First-principles data

When In4SiGe3O14 [P1] is calculated with r2SCAN meta-GGA (remark: doubtful: the cell isn't fully relaxed), the hole eff. mass (directional harmonic avg.) is 1.754 mₑ, the maximum zone-centre phonon frequency ω_max of the modelled cell is 1116 cm^-1 and the In2Si2O7–In2Ge2O7 mixing energy (P21/c endmembers as reference) is 3.672 meV/atom.
We ran HSE06 hybrid DFT on RbBa2TaO5 [Immm] (remark: doubtful) and found that its hole eff. mass (directional harmonic avg.) is 2.960 mₑ.
We ran r2SCAN meta-GGA on Ba2MgAs2 [Cmc21] and found that its hole eff. mass (directional harmonic avg.) is 0.459 mₑ.
We ran r2SCAN meta-GGA on ZrSiC2 [P3m1] (remark: doubtful) and found that its hole eff. mass (directional harmonic avg.) is 0.425 mₑ.
We ran r²SCAN+D3(BJ)-ATM on Na2PdPtP2S8 [Fmmm] and found that its hole eff. mass (directional harmonic avg.) is 1.433 mₑ, its maximum zone-centre phonon frequency ω_max of the modelled cell is 580.6 cm^-1 and its NaPdPS4–NaPtPS4 mixing energy (I4/mcm endmembers as reference) is -0.330 meV/atom.
When K4SiCN4 [C2/m] is calculated with HSE06 hybrid DFT (remark: doubtful), the hole eff. mass (directional harmonic avg.) is 3.413 mₑ.
When KLi6AsO6 [R-3m] is calculated with r2SCAN meta-GGA, the hole eff. mass (directional harmonic avg.) is 1.722 mₑ.
When KHBr2 [R-3m] is calculated with r²SCAN+D3(BJ), the hole eff. mass (directional harmonic avg.) is 1.438 mₑ.
We ran r2SCAN meta-GGA on SbInF6 [R-3] (remark: doubtful) and found that its hole eff. mass (directional harmonic avg.) is 1.631 mₑ.
We ran DFT (PBEsol) on AgZn2AlS4 [I-42m] and found that its hole eff. mass (directional harmonic avg.) is 0.532 mₑ, its VRH shear modulus G is 28.06 GPa, its Hill Young's modulus EH is 75.08 GPa, its second-order elastic constant C11 is 100.4 GPa and its second-order elastic constant C12 is 65.21 GPa.
When Sc2Se3 (scandium sesquiselenide) [P-3m1] is calculated with mBEEF, the hole eff. mass (directional harmonic avg.) is 0.750 mₑ.
We ran DFT-LDA on ZnGa2Se2Te2 [P1] and found that its hole eff. mass (directional harmonic avg.) is 0.215 mₑ.
We ran MS1 on YScO2H2 [P-4m2] and found that its hole eff. mass (directional harmonic avg.) is 1.703 mₑ.
We ran AM05 on BeMgCd2Se4 [P-42m] and found that its hole eff. mass (directional harmonic avg.) is 0.355 mₑ.
We ran rSCAN on ordered Hg0.75Mg0.25S [P-43m] and found that its hole eff. mass (directional harmonic avg.) is 0.263 mₑ.
We ran DFT (PBEsol) on RbLiMgCl4 [I4mm] and found that its hole eff. mass (directional harmonic avg.) is 1.213 mₑ.
We ran DFT (PBEsol) on Rb2TeO4 [I-42m] (remark: doubtful) and found that its hole eff. mass (directional harmonic avg.) is 8.761 mₑ.
We ran r2SCAN meta-GGA on Ga3AlPSb3 [Pmm2] and found that its hole eff. mass (directional harmonic avg.) is 0.116 mₑ.
When Cu2ZnCl4 [P-42m] is calculated with HSE06 hybrid DFT, the hole eff. mass (directional harmonic avg.) is 1.793 mₑ.
We ran DFT-LDA on SrH4O2BrCl [Cm] (remark: doubtful) and found that its hole eff. mass (directional harmonic avg.) is 1.377 mₑ.
We ran MS0 on Li2SiSSe2 [Imm2] and found that its hole eff. mass (directional harmonic avg.) is 0.764 mₑ.
We ran DFT-LDA on NiSiO3 (nickel metasilicate) [R3c] and found that its hole eff. mass (directional harmonic avg.) is 2.915 mₑ and its maximum spin magnetic moment on a single atom is 1.493 Bohr magnetons.
We ran DFT (PBEsol) on K2H2Se [C2/c] (remark: doubtful) and found that its hole eff. mass (directional harmonic avg.) is 2.980 mₑ.
When Ag2GaBSe4 [I-4] is calculated with r2SCAN meta-GGA (remark: doubtful), the hole eff. mass (directional harmonic avg.) is 0.713 mₑ.